- ZrTi2SnSe8 in C2/m, neutral vacant Se site (next to 1 Sn, 1 Ti and 1 Zr), supercell of 36 atoms: rVV10 electronic DOS in a window of about ±0.4 eV centered on the Fermi energy 0.250 states/eV per atom
- Ca3InO in Pm-3m, Na-for-Ca substitution, 4.17% Na doping: PBEsol electronic DOS in a window of about ±0.4 eV centered on the Fermi energy 0.550 states/eV per atom
- Hf2TiRh2NiAl3 in Amm2, neutral vacant Al site (4-fold site), supercell of 27 atoms: PBEsol electronic DOS in a window of about ±0.4 eV centered on the Fermi energy 0.577 states/eV per atom
- B1 HfC, Ga-for-Hf substitution, 1 of 16 replaced: AM05 electronic DOS in a window of about ±0.4 eV centered on the Fermi energy 0.213 states/eV per atom
- Hf2CSb in R-3m, Si substituting for Sb, 1 in 7: r²SCAN electronic DOS in a window of about ±0.4 eV centered on the Fermi energy 0.493 states/eV per atom
- ScHfTi2Sb2 in I4mm: TASK electronic DOS in a window of about ±0.4 eV centered on the Fermi energy 0.714 states/eV per atom
- CaFe6Ge6 in P6/mmm: HSE06 (remark: doubtful: the run may have ended in a false, metastable or unconverged electronic or spin state) electronic DOS in a window of about ±0.4 eV centered on the Fermi energy 0.223 states/eV per atom, largest single-site spin moment (m_max) 2.812 Bohr magnetons
- Hf2Ta2TeS3Se4 in Cm: HSE06+D3(BJ) electronic DOS in a window of about ±0.4 eV centered on the Fermi energy 0.286 states/eV per atom
- MnRh6Al5 in Cmmm: HSE06 electronic DOS in a window of about ±0.4 eV centered on the Fermi energy 0.125 states/eV per atom, spin polarization ratio near the Fermi energy 9.81 %, largest single-site spin moment (m_max) 4.267 Bohr magnetons
- La2PtAl3 in R-3m, Sn substituting for Al, 1 in 12: r²SCAN electronic DOS in a window of about ±0.4 eV centered on the Fermi energy 0.537 states/eV per atom
- V2Mo13 in P-1: HSE06 electronic DOS in a window of about ±0.4 eV centered on the Fermi energy 0.414 states/eV per atom
- Ru6IrAg in P4/mmm, neutral Ir-on-Ag antisite, 32-atom cell: r2SCAN+SOC electronic DOS in a window of about ±0.4 eV centered on the Fermi energy 1.084 states/eV per atom
- Al4NPAs2 in Pmm2, neutral Al self-interstitial, supercell of 32 atoms: PBEsol electronic DOS in a window of about ±0.4 eV centered on the Fermi energy 0.148 states/eV per atom
- MnHgSe2 in P63/mmc: r²SCAN electronic DOS in a window of about ±0.4 eV centered on the Fermi energy 0.215 states/eV per atom, spin polarization ratio near the Fermi energy 64.07 %, largest single-site spin moment (m_max) 3.386 Bohr magnetons
- IrPt4NiSi4 in Pm: HISS+SOC electronic DOS in a window of about ±0.4 eV centered on the Fermi energy 0.290 states/eV per atom
- Ni2B in I4/mcm, Ta substituting for Ni, 1 in 16: HSE06 electronic DOS in a window of about ±0.4 eV centered on the Fermi energy 0.280 states/eV per atom
- ScAuAl in P-62c, Pd-for-Au substitution (next to 6 Al and 3 Sc), 1 of 12 replaced: vdW-DF3-opt2 (remark: doubtful: the cells may differ in a second way, such as a distortion that only some of them made, so their differences needn't come from the stated change) electronic DOS in a window of about ±0.4 eV centered on the Fermi energy 0.378 states/eV per atom
- HfTiAsP in P-6m2: optB88-vdW electronic DOS in a window of about ±0.4 eV centered on the Fermi energy 0.356 states/eV per atom
- MgLaRh4 in F-43m, neutral Mg-on-La antisite, 24-atom cell: HSE03 electronic DOS in a window of about ±0.4 eV centered on the Fermi energy 0.634 states/eV per atom
- Zr4GaSi in I422, Al-for-Ga substitution, 1 of 4 replaced: PBEsol electronic DOS in a window of about ±0.4 eV centered on the Fermi energy 0.843 states/eV per atom
- Au4GeSb3 in Pm-3m: PBEsol electronic DOS in a window of about ±0.4 eV centered on the Fermi energy 0.454 states/eV per atom
- RuRh4Pt7 in P-3m1: HSEsol+SOC electronic DOS in a window of about ±0.4 eV centered on the Fermi energy 1.037 states/eV per atom
- AlSbSe4 in C2/m: r2SCAN+D3(BJ) electronic DOS in a window of about ±0.4 eV centered on the Fermi energy 0.408 states/eV per atom
- TiMoAl6 in P4/mmm, neutral Al on the Mo site, supercell of 32 atoms: HSE12s electronic DOS in a window of about ±0.4 eV centered on the Fermi energy 0.247 states/eV per atom
- NbCo5 in F-43m, Mo substituting for Nb, 1 in 4: r²SCAN (remark: doubtful) electronic DOS in a window of about ±0.4 eV centered on the Fermi energy 1.146 states/eV per atom, spin polarization ratio near the Fermi energy -54.24 %, net spin magnetization integrated over the cell 29.65 Bohr magnetons, largest single-site spin moment (m_max) 1.757 Bohr magnetons
- hcp Al in P63/mmc, Zn substituting for Al, 1 in 48: LDA electronic DOS in a window of about ±0.4 eV centered on the Fermi energy 0.430 states/eV per atom
- Co2Ti3Ge4 in C2/m: r2SCAN+rVV10 electronic DOS in a window of about ±0.4 eV centered on the Fermi energy 0.652 states/eV per atom
- MoVSn2S8 in P3m1: LDA electronic DOS in a window of about ±0.4 eV centered on the Fermi energy 0.315 states/eV per atom, largest single-site spin moment (m_max) 0.647 Bohr magnetons
- ScTiPd3Au4 in Cm: HSE06 electronic DOS in a window of about ±0.4 eV centered on the Fermi energy 0.377 states/eV per atom, enthalpy of mixing ΔH_mix from the C2/m end members Sc2Pd3Au4 and Ti2Pd3Au4 4.347 meV/atom
- VIr7 in Fm-3m, neutral vanadium on the Ir site (next to 10 Ir and 2 V), supercell of 32 atoms: OFR2 electronic DOS in a window of about ±0.4 eV centered on the Fermi energy 0.856 states/eV per atom
- MnIrSi2 in C2/m: BEEF-vdW electronic DOS in a window of about ±0.4 eV centered on the Fermi energy 0.320 states/eV per atom
- Pt5Al3 in Pbam: MS1 electronic DOS in a window of about ±0.4 eV centered on the Fermi energy 0.287 states/eV per atom